Q: What does LDA give for 8H-zinc sulfide [P63mc, hexagonal] (at 2 gigapascals)?
A: The hole effective mass m_h* harmonically averaged over directions is 0.402 m₀.
Measurements on ZnS (phase not stated) at ambient pressure find a hole mass of 0.59 m_e.

Q: What does GLLB-SC give for ordered Ga0.8Al0.2P [Imm2, orthorhombic]?
A: The hole effective mass m_h* harmonically averaged over directions is 0.265 m₀.

Q: What does optB86b-vdW give for Ge2Sc2Te5 [P-3m1, trigonal] (uniaxially strained by +1% along [1-100])?
A: The hole effective mass m_h* harmonically averaged over directions is 0.701 m₀.

Q: What does r2SCAN+D3(BJ) give for beta-K2SO4-type barium orthosilicate (remark: doubtful)?
A: The hole effective mass m_h* harmonically averaged over directions is 3.344 m₀.